DFT results

According to HISS, N substituting for the Si atom at a dangling-bond site (three Si back bonds) near the HfO2/Si(001) interface (interface 1 (HfO2 on the upper Si(001) face), 0.6 Å into the Si) (remark: one site in one model; shallow levels aren't counted) has a stable charge across the gap of Si of 0.00 e.
At the r2SCAN+rVV10 level, the reaction O-H* + AlEt3 → O-AlEt2* + C2H6 (AlEt3 = triethylaluminium) on methylated amorphous SiO2 (a model of SiOCH), with 2.8 Si-CH3 and 1.4 OH per nm² (1.45 nm² cell) (remark: one patch of a glass that a learned potential made; the slab may have a lower form) shows a H-C distance at the transition state (a bond that the reaction forms) of 1.60 Å, a Al-O distance at the transition state (a bond that the reaction forms) of 1.94 Å, a O-H distance at the transition state (a bond that the reaction breaks) of 1.10 Å, a Al-C distance at the transition state (a bond that the reaction breaks) of 2.08 Å, a lower bound on the transition state's imaginary frequency of 761 cm-1 and a zero-point correction to the transition-state energy (relative to the separated reactants) of -0.03 eV.
At the rev-vdW-DF2 level, the fragmentation of surface-bound CH2NH2 into CH2 and NH2 adsorbates on ZrSi2(021) (Si as the terminating layer, unit cell edges c < a < b) (remark: this method missed its lab check) shows an activation barrier from the adsorbed reactant of 1.60 eV.
At the binary-encounter-Bethe (BEB) theory on Hartree-Fock orbitals with an ωB97M-V threshold level, gaseous HfBr(NMe2) (name: bromo(dimethylamido)hafnium) (remark: not checked against measurements; Hartree-Fock's electronic state may differ from DFT's; the spin-orbit correction may lower a closed shell slightly too much) shows an electron-impact ionization rate coefficient (Maxwellian electrons, kT = 2 eV) of 1.6e-15 m³/s, an electron-impact ionization rate coefficient (Maxwellian electrons, kT = 3 eV) of 8.1e-15 m³/s, an electron-impact ionization rate coefficient (Maxwellian electrons, kT = 5 eV) of 3.6e-14 m³/s and an electron-impact ionization rate coefficient (Maxwellian electrons, kT = 10 eV) of 1.5e-13 m³/s.
According to HSE06 ΔSCF on r2SCAN+rVV10 geometries, a C atom (bonded to 2 O and C) of intact adsorbed acetic acid on (100)-oriented Si0.5Ge0.5 with a bare surface (tilted dimers, p(2×2) superstructure) (adsorbed at an areal density of 0.82/nm²) (remark: one random arrangement of the alloy; less sure, as electrons probably drifted into a level that the hole pulls down) has a core-level C 1s binding energy (from the vacuum level of the adsorbate-free surface, calibrated to one measured line) of 293.89 eV.
At the r2SCAN ΔSCF on r2SCAN+rVV10 geometries level, a surface Mo atom (bonded to H, 2 O and 10 Mo; 1.1 Å below the adsorbate-free surface's top heavy atom) beside reacted SiH4 (split into SiH3 (on O) and H (on Mo)) on Mo(110), with half a layer of O in threefold hollows (2×1) (coverage 0.89 per nm²) (remark: its lab check passed, but had no case like this; other products may be lower) shows a core-level Mo 3d5/2 binding energy (from the Fermi level, calibrated to one measured line) of 228.17 eV, a core-level Mo 3d5/2 binding-energy shift (relative to the substrate's own line) of 0.28 eV, an initial-state part of the Mo 3d5/2 shift (relative to the substrate's own line) of 0.39 eV and a final-state (screening) part of the Mo 3d5/2 shift (relative to the substrate's own line) of -0.11 eV.
According to rev-vdW-DF2, CH3O/RuSi(110), CsCl-type, Ru/Si-terminated surface (in-plane cell area 0.97 nm²) (remark: not checked against measurements; the surface itself rearranges; at best metastable in rev-vdW-DF2; may be far too high, as forms that rebuild the surface were set aside) has a mean formation energy per adsorbate (10.3 per nm², against CH4(g), H2O(g) and H2(g)) of 0.82 eV, a mean formation energy per adsorbate (11.3 per nm², against CH4(g), H2O(g) and H2(g)) of 1.01 eV and a mean formation energy per adsorbate (12.3 per nm², against CH4(g), H2O(g) and H2(g)) of 1.20 eV.
According to B3LYP-D4/C-PCM, H3O⁺-promoted hydrolysis of the Si–O bond in the Ti silicate model cluster Si(OH)3-OTi(OH)3 in water (explicit solvation by 3 further H2O, 1 mol dm⁻³ etchant, by an associative mechanism) (remark: this method missed its lab check; the metal has fewer neighbors than in many solids, so may react far more easily than its film; the metal may hold too few waters; forms with a further bridge, which can be much lower, were left out) has a Gibbs energy rise at 25 °C (between the two points that set ωB97M-V's barrier) of 58.4 kJ/mol.
According to HSE, a K-on-Zn substitution in B4 zinc monoxide (remark: not checked against measurements) has an emission width at 300 K (electron capture at charge 0) of 0.50 eV.
According to HSE, nitrogen vacancy near the a-Al2O3/a-Si3N4 interface (0.2 Å from interface 2 in a-Si3N4, coordinated by 2 Al and 2 Si) (remark: one site in one model; this method missed its lab check) has a transition level above valence band of amorphous Si3N4 (0/-1) of 2.22 eV, a transition level below conduction band of amorphous Si3N4 (0/-1) of 2.22 eV, a transition level above valence band of amorphous Al2O3 (0/-1) of 4.36 eV and a transition level below conduction band of amorphous Al2O3 (0/-1) of 1.08 eV.
At the r2SCAN ΔSCF level, an O atom (neighbours Ga at 1.89 Å (which has 5 O), Ga at 1.92 Å (5 O), In at 2.13 Å (5 O); 2.59 Å from the defect) at an O vacancy holding one H (charge +1; as H on metal; the missing O was bonded to 3 In and 1 Ga; nearest metals Ga at 2.1 Å, In at 2.2 Å, In at 2.3 Å, In at 2.6 Å and Zn at 3.6 Å) in amorphous In-Ga-Zn oxide (In:Ga:Zn = 3:2:1) (remark: not checked against measurements; a learned potential made the glass; without the cell's charged background, about 0.2 eV higher per unit of positive charge) shows a core-level O 1s binding-energy shift (relative to its element's mean in the defect-free film) of -0.19 eV.
According to HSE06-D3(BJ)//r2SCAN+rVV10, the reaction Ba* + 2 F* + 2 Hacac(g) → Ba vacancy + Ba(acac)2(g) + 2 HF(g) at a top Ba atom (originally bonded to 7 F) on BaF2(111) (1.48 nm² cell) (remark: r2SCAN+rVV10 missed its lab check on which materials etch) has an overall reaction energy per atom removed of 5.30 eV.
According to PBEsol ΔSCF on r2SCAN+rVV10 geometries, an N atom (in C4H13HfN2; bonded to 2 C and Hf) of the adsorbed product of the step O-Hf(NMe2)3* → O-HfH(NMe2)2* + MeN=CH2 (earlier: Hf(NMe2)4 binds at O-H and loses NMe2 as HNMe2) on surface-hydroxylated m-HfO2(-111) (2.3 OH_t and 2.3 OH_br per nm²) (adsorbed at an areal density of 0.76/nm²) (remark: its lab check passed, but had no case like this; the product may have lower forms) has a core-level N 1s binding energy (from the vacuum level of the adsorbate-free surface, calibrated to one measured line) of 402.85 eV.
According to ωB97M-V//ωB97X-D3(BJ), gaseous NbH3 (name: niobium trihydride) (remark: a structure keeps a stray imaginary mode) has a change in the cation's energy on relaxing from the neutral's geometry of -0.36 eV and a change in the anion's energy on relaxing from the neutral's geometry of -0.12 eV.
According to r2SCAN ΔSCF on r2SCAN+rVV10 geometries, a Si atom (in H8NSi3; bonded to 3 H and N; one of 2 alike) of reacted trisilylamine (split into H8NSi3 (on O) and H (on Ga)) on amorphous InGaZnO4 with 6.9 OH groups/nm² (adsorbed at an areal density of 0.86/nm²) (remark: its lab check passed, but had no case like this; one small patch, and a learned potential made the glass; the surface is metastable, as it has a lower form; other products may be lower) has a core-level Si 2p3/2 binding energy (from the vacuum level of the adsorbate-free surface, calibrated to one measured line) of 105.93 eV.
According to r2SCAN+rVV10, the reaction Ge-O + H2 → Ge-H + H-O of one molecule with one Ge-O bond in GeO2 with an amorphous structure (transition structure for scission of a representative 1.76 Å bond in a 126° Ge–O–Ge bridge, target Ge bound to 4 O, departing O to 2 Ge) (remark: a learned potential made the glass; reducing the cations instead may be far more favourable) has a Bader charge of the attacked Ge of 2.39 e, a Bader charge of the leaving O of -1.22 e, a Bader charge of the molecule's attacking H of -0.39 e and a Bader charge of the transferred H of 0.46 e.